Within MACE-MPA-0 (machine-learned potential), Al2Ca2O5 in Immm is found to have a ΔHf of -2.89 eV per atom. Measurements on Al2Ca2O5 (phase not stated) find a formation enthalpy of -704 kcal/mol (298 K).
TaMo2 in Cmmm was studied in DFT-PBEsol, where its V/N equals 16.0 Å^3/atom.